First-principles data

ωB97M-V//ωB97X-D3(BJ) gives H⁻ formation from gas-phase CHBr<sub>3</sub>⁻ by neutral loss of CBr<sub>3</sub> (remark: not checked against measurements) a dissociation energy D_0 of 4.26 eV. B2GP-PLYP-D3(BJ)//ωB97X-D3(BJ) gives gaseous Zr(NH2)(NMe2) (name: amido(dimethylamido)zirconium) (remark: a ground state's spin is unsure) a ΔE<sub>elec</sub>(triplet − singlet) of 0.03 eV. transition-state theory on CCSD(T)//PBE0-D3(BJ) with Lindemann falloff gives the gas-phase reaction AlH2(iPr-amd) → AlH2(CH3) + CH3CH(CH3)NCNCH(CH3)CH3 (iPr-amd: N,N'-diisopropylacetamidinate) (remark: the same calculation in ωB97M-V missed its lab check on main-group rates; the saddle lies below the separated products; a bond opens before this saddle, over an unknown barrier) a lg(k<sub>upper</sub> / s⁻¹) at 300 °C, 100 Pa of N<sub>2</sub> of -9.6. scalar-relativistic Hartree-Fock gives the isolated neutral Sb–Ir diatomic system (lowest electronic state found, relative to the separated-atom limit) (remark: not checked against measurements; lacks spin-orbit coupling, which matters here) an interaction potential at an internuclear distance of 1.1 Å of 206.5 eV, an interaction potential at an internuclear distance of 1.2 Å of 134.9 eV, an interaction potential at an internuclear distance of 1.3 Å of 88.80 eV, an interaction potential at an internuclear distance of 1.4 Å of 58.40 eV, an interaction potential at an internuclear distance of 1.5 Å of 37.86 eV and an interaction potential at an internuclear distance of 1.6 Å of 24.18 eV. r2SCAN+rVV10 gives isolated Cu atom on a suspended pristine GaS monolayer (at the transition state for crossing the sheet) an energy penalty for distorting the sheet of 0.94 eV. HSE06 (partly with r2SCAN force constants) + T-matrix and Boltzmann transport predicts that the point defect Zn<sub>Ge</sub> in diamond-cubic Ge (defect charge -2, concentration 1e20 cm⁻³, carrier-phonon scattering not included) (remark: the same calculation in r2SCAN missed its lab check on dopants that give free carriers) has a phonon thermal conductivity degradation (T = 300 K) of 26 % and a defect-induced thermal resistivity at 300 K of 5.2 m K/kW. r²SCAN gives Pt on Si's site in Si2ON2 [Cmc21] (remark: this charge state isn't settled) a nearest-neighbour Pt–N distance, charge state -2 of 2.00 Å and a Pt off-site displacement, q = -2 of 0.62 Å. PBE0-D3(BJ)//ωB97X-D3(BJ) gives the gas-phase protolysis Rh(CH2CHCH2)3 + HN(CH3)2 → Rh(CH2CHCH2)2(N(CH3)2) + CH3CHCH2 (remark: the same calculation in ωB97M-V missed its lab check on activation energies; the saddle lies below the separated products) a 298 K activation enthalpy for the singlet channel measured from the separated-reactant asymptote of 63.8 kJ/mol. TASK gives an O vacancy next to 2 substitutional N on 2 neighboring O sites, near the interface of amorphous HfO<sub>2</sub> on amorphous In<sub>3</sub>GaZn<sub>2</sub>O<sub>8</sub> (a-HfO<sub>2</sub> side of interface 1, d = 0.1 Å) (remark: one site in one model; one charge is only metastable; the glass itself may hold the carrier; the defect moves or rebonds away from this site; a nearby site is lower; a lower state of another sort isn't counted; includes a wider rearrangement of the stack; the same calculation in HSE06 missed its lab check) an E(+3/+2) − E<sub>V</sub>, with E<sub>V</sub> of amorphous In<sub>3</sub>GaZn<sub>2</sub>O<sub>8</sub> of 2.20 eV. PBEsol (partly with r2SCAN force constants) + T-matrix and Boltzmann transport predicts that Co on Si's site in 4H-SiC [P63mc] (4H polytype, hexagonal (h) Si site, charge +1, no free-carrier scattering, 1e20 defects/cm³, averaged over directions) (remark: the same calculation in r2SCAN missed its lab check on dopants that give free carriers; the defect's scattering is probably a little low; from a small supercell, whose images affect the defect strongly) has a κ<sub>ph</sub> at 300 K for a 20 nm phonon-boundary scattering length of 24.4 W/(m·K), a κ<sub>ph</sub> at 300 K for a 100 nm phonon-boundary scattering length of 52.7 W/(m·K) and a κ<sub>ph</sub> at 300 K for a 1000 nm phonon-boundary scattering length of 105 W/(m·K). r2SCAN+rVV10 gives anatase TiO<sub>2</sub> co-doped with 1 In and 1 Ta on Ti sites per 8 formula units (most stable of the configurations tested, unstressed P-42m structure, axes as in ideal anatase with a ≤ b) (remark: this method missed its lab check; functionals disagree on whether it's polar; its symmetry isn't settled) a wavenumber of the soft transverse optical phonon polarised along a of 35 cm^-1, a frequency of the soft mode polarized along b of 35 cm^-1, a soft-mode frequency along the c axis of 322 cm^-1, a Δε<sub>soft</sub>/ε<sub>ion</sub> along a of 0.63, a Δε<sub>soft</sub>/ε<sub>ion</sub> along b of 0.63 and a soft-mode fraction of the ionic dielectric constant along c of 0.46. optB88-vdW//r2SCAN+rVV10 gives the reaction Si-H* + MoCl5 → Si-MoCl4* + HCl on SiO<sub>2</sub>(101) in the α-cristobalite phase functionalized with Si-H groups at 4.9 nm⁻² (supercell area of 1.63 nm²) (remark: r2SCAN+rVV10 missed its lab check on barriers) an activation barrier from the adsorbed state of 1.37 eV and an E<sub>TS</sub> − E(separated reactants) of 0.77 eV.